Computed values

With r2SCAN meta-GGA, we obtain for the tungsten molybdenum oxide WMoO6 (space group R3m) (remark: has imaginary modes) a maximum imaginary frequency in the phonon spectrum (given as negative) of -50 cm^-1, an upper limit of the phonon spectrum of 1062 cm^-1 and a highest longitudinal-optic mode frequency at the Brillouin zone centre of 1062 cm^-1.
With r2SCAN+U, we obtain for CrZrO4 (space group P2/c) (at 600 K) a lattice component of thermal conductivity (κ_l) of 4.9 W/(m K), an isotopically pure lattice thermal conductivity of 4.9 W/(m K), a κ_lat (grain size 100 nm) of 4.1 W/(m K), a phonon thermal diffusivity D_ph of 1.3 mm²/s, a C_V/V of 3.71 MJ/(m³ K) and a heat-capacity-weighted anharmonic linewidth (% of frequency) of 4.2.
Calculations on Sr2SnO(PO4)2 (space group C2/c) (at 300 K) with r2SCAN meta-GGA yield a grain-interior phonon thermal conductivity parallel to a at 100 nm grain size of 1.8 W/(m K), a lattice contribution to the thermal conductivity along b within one grain of size 100 nm of 1.3 W/(m K) and a lattice contribution to the thermal conductivity along c within one grain of size 100 nm of 1.6 W/(m K).
Calculations on the zinc manganese gallium oxide ZnMn2GaO6 (space group P1) (for T = 300 K) with r2SCAN+U yield a grain-interior phonon thermal conductivity parallel to a at 100 nm grain size of 5.5 W/(m K), a lattice contribution to the thermal conductivity along b within one grain of size 100 nm of 5.8 W/(m K) and a lattice contribution to the thermal conductivity along c within one grain of size 100 nm of 5.2 W/(m K).
Calculations on the strontium magnesium tin nitride SrMg3SnN4 (space group Cm) with r2SCAN meta-GGA yield a max. longitudinal piezo coefficient e of 1.36 C/m², a max. longitudinal piezo coefficient d of 14.3 pC/N, a largest shear component of the piezoelectric strain tensor of 18.6 pC/N, an absolute hydrostatic piezoelectric constant d_h of 4.4 pC/N, a largest longitudinal open-circuit electric field per unit uniaxial stress of 84.5 mV m/N and a maximum k_t² of 7.4 %.
With r2SCAN+U, we obtain for the titanium tantalum oxide TiTaO4 (space group Cmm2) a d_NN(Ta–O) of 1.93 angstrom and a d_NN(Ti–O) of 1.97 angstrom.
Calculations on Bi2 Sb2 Se3 Te3 (space group R3m) with r2SCAN+rVV10 yield a root-mean-square displacement of Bi along one axis at 298 K of 0.116 angstrom, a root-mean-square displacement of Sb along one axis at 298 K of 0.124 angstrom, a root-mean-square displacement of Te along one axis at 298 K of 0.112 angstrom and a root-mean-square displacement of Se along one axis at 298 K of 0.108 angstrom.
With r2SCAN+rVV10, we obtain for the aluminum telluride Al2Te5 (space group C2/m) (for T = 300 K) a κ-weighted median phonon group velocity for transport along the least conductive direction of 0.86 km s⁻¹ and a κ-weighted median phonon lifetime for transport along the least conductive direction of 38 ps.
With HSE06 + spin-orbit coupling, we obtain for n-type carriers in potassium hexahydroxoplumbate(IV) (space group R-3) a thermopower at 900 K for a doping level of 1e+18 cm⁻³ of -547 μV K⁻¹, a thermopower at 900 K for a doping level of 1e+19 cm⁻³ of -350 μV K⁻¹ and a thermopower at 900 K for a doping level of 1e+20 cm⁻³ of -167 μV K⁻¹.
Calculations on Sr3CoON2 (space group P4/mmm) with HSE06 hybrid DFT yield an electronic contribution to the dielectric constant of 4.99, a refractive index of 2.23, a birefringence magnitude of 0.072, a reflectivity below the band gap of 0.146 and an electronic polarizability volume of 17.3 Å³ per formula unit.
With r2SCAN meta-GGA, we obtain for Mg2 S1 Se1 (space group I-42d) (for T = 600 K) a lattice component of thermal conductivity (κ_l) of 6.4 W/(m K), an isotopically pure lattice thermal conductivity of 6.5 W/(m K), a κ_lat (grain size 100 nm) of 4.1 W/(m K), a phonon thermal diffusivity D_ph of 3.9 mm²/s, a C_V/V of 1.65 MJ/(m³ K) and a heat-capacity-weighted anharmonic linewidth (% of frequency) of 1.9.
Calculations on marcasite-type ruthenium dinitride (for T = 300 K) with r2SCAN meta-GGA (remark: metallic, and in good metals electrons carry most of the heat; the lattice part leaves out scattering by electrons, so may be too high) yield an electronic thermal conductivity from the Wiedemann–Franz law at room temperature of 23 W/(m K), a grain-interior phonon thermal conductivity parallel to a at 100 nm grain size of 14 W/(m K), a lattice contribution to the thermal conductivity along b within one grain of size 100 nm of 23 W/(m K) and a lattice contribution to the thermal conductivity along c within one grain of size 100 nm of 16 W/(m K).
Calculations on molybdenum tribromide (space group P6_3/mcm) with r2SCAN+U+rVV10 yield a root-mean-square displacement of Mo along one axis at 0 K of 0.042 angstrom and a root-mean-square displacement of Br along one axis at 0 K of 0.051 angstrom.
Calculations on Ca5 O14 V3 (space group P6_3/m) with r2SCAN meta-GGA yield a heat of formation of -2.9 eV/atom.
Calculations on Ba2ScGaO5 (space group Imma) (at 300 K) with r2SCAN meta-GGA yield a Λ_median of heat-carrying phonons of 25 nm, a median group velocity of heat-carrying phonons of 2.8 km s⁻¹ and a κ-weighted median phonon relaxation time of 7.4 ps.
With HSE06 + spin-orbit coupling, we obtain for p-type transport in B1 potassium hydride a (S²σ/τ)_max at room temperature of 59 ×10¹⁰ W/(m K² s), a (S²σ/τ)_max at T = 600 K of 91 ×10¹⁰ W/(m K² s) and a (S²σ/τ)_max at T = 900 K of 98 ×10¹⁰ W/(m K² s).
Calculations on n-type carriers in cesium palladium chloride CsPdCl3 (space group Ibam) with HSE06 + spin-orbit coupling yield a thermopower at 900 K for a doping level of 1e+18 cm⁻³ of -761 μV K⁻¹, a thermopower at 900 K for a doping level of 1e+19 cm⁻³ of -562 μV K⁻¹, a thermopower at 900 K for a doping level of 1e+20 cm⁻³ of -364 μV K⁻¹ and a thermopower at 900 K for a doping level of 1e+21 cm⁻³ of -161 μV K⁻¹.
With r2SCAN+rVV10, we obtain for the barium palladium sulfide BaPdS2 (space group Cmcm) (for T = 600 K) a cutoff frequency for 50% of the phonon heat transport of 55 cm^-1 and a cutoff frequency for 90% of the phonon heat transport of 153 cm^-1.
Calculations on manganese selenite (space group P2_1/c) (for T = 300 K) with r2SCAN+U yield an a-axis lattice thermal conductivity of 0.87 W/(m K), a phonon thermal conductivity along b of 0.82 W/(m K) and a lattice thermal conductivity along the c axis of 1.0 W/(m K).
Calculations on orthorhombic barium orthosilicate with r2SCAN meta-GGA yield a mean on-site interatomic force constant (IFC) for Ba of 102 N/m, a mean on-site interatomic force constant (IFC) for Si of 730 N/m and a mean on-site interatomic force constant (IFC) for O of 235 N/m.
With r2SCAN meta-GGA, we obtain for Ba2AgCuTe2F2 (space group P-4m2) a static dielectric constant κ of 15.
With HSE06 + spin-orbit coupling, we obtain for holes in BaP3 (space group C2/m) a (S²σ/τ)_max at room temperature of 17 ×10¹⁰ W/(m K² s), a (S²σ/τ)_max at T = 600 K of 37 ×10¹⁰ W/(m K² s) and a (S²σ/τ)_max at T = 900 K of 46 ×10¹⁰ W/(m K² s).
With r2SCAN meta-GGA, we obtain for the tantalum molybdenum carbide TaMoC (space group P4/nmm) an intrinsic resistivity at 300 K of 33 uOhm cm.
Calculations on Cu1 Ga1 S1 Se1 (space group I2_12_12_1) with r2SCAN meta-GGA yield a Cu phonon band center of 118 cm^-1, a Ga phonon band center of 177 cm^-1, a Se phonon band center of 168 cm^-1 and a S phonon band center of 276 cm^-1.